## amorphous Ga-Zn oxide (Ga:Zn = 5:1), O atom (neighbours Ga at 1.82 Å (which has 4 O), Ga at 1.84 Å (5 O), Ga at 1.90 Å (4 O); 2.58 Å from the defect) at interstitial H (charge -1; as H on metal; nearest metals Ga at 1.6 Å, Ga at 2.5 Å, Ga at 2.8 Å, Ga at 3.0 Å and Ga at 3.3 Å)
LAK ΔSCF on r2SCAN geometries results
remark: not checked against measurements; a learned potential made the glass; usually not the lowest form at this charge; without the cell's charged background, about 0.2 eV higher per unit of positive charge
core-level O 1s binding-energy shift (relative to its element's mean in the defect-free film): -0.52 eV